Computed values

ZnFe$_7$ (I4/mmm) by DFT-r2SCAN → mean Bader charge (Fe) 0.01 e, mean Bader charge (Zn) -0.10 e
Ti$_6$Si$_2$S (P$\bar{6}$2m) by DFT-r2SCAN → bulk modulus 154 GPa
VBiCaO$_5$ (P$\bar{1}$) by DFT-r2SCAN → electron effective mass 3.40 m_e
Ho$_3$DyRb$_4$Se$_8$ (R$\bar{3}$m) by r2SCAN+rVV10 (remark: 4f levels left out) → calculated band gap 2.24 eV
Rb3K4NaCl8 (R-3m) by r2SCAN+rVV10 shifted to the HSE06 gap → refractive index at long wavelengths 1.55, electronic permittivity 2.40, refractive index at 589 nm 1.57, birefringence at long wavelengths 0.000, birefringence at 589 nm 0.000, Abbe number 50
AlPt$_5$Sb (P4/mmm) by DFT-r2SCAN → shear modulus 75.1 GPa, Young's modulus 201 GPa, Poisson ratio 0.34, density 16 g/cm³, hydrostatic bulk modulus 204 GPa, universal anisotropy index 0.41
Al$_3$Cr$_4$Zr$_2$C$_3$ i-MAX phase by DFT-r2SCAN → nearest neighbours (Cr–C) 1.98 Å, nearest neighbours (Zr–C) 2.29 Å, nearest neighbours (Al–Al) 2.62 Å
ZnSbI (Cmcm) by r2SCAN+rVV10 → electron mass (along c) 0.11 m_e, electron mass (along b) 0.39 m_e, electron mass (along a) 0.47 m_e